{"formula": "rhombohedral MgOSc₂", "sg": "R3̄m, rhombohedral", "xc": "r2SCAN meta-GGA", "resistivity at 300 K of a square wire 8 nm wide in r2SCAN [μΩ cm]": 66.3}
{"formula": "tetragonal GeTeZr", "sg": "P4/nmm, tetragonal", "case": "start: r²SCAN", "xc": "G₀W₀@r2SCAN", "lifetime of electrons at 2 eV by G0W0 [fs]": 12.5, "inelastic mean free path of electrons at 2 eV by G0W0 [nm]": 4.6, "lifetime of holes at 2 eV by G0W0 [fs]": 12.9, "inelastic mean free path of holes at 2 eV by G0W0 [nm]": 5.8, "inelastic mean free path of electrons at 5 eV by G0W0 [nm]": 1.0}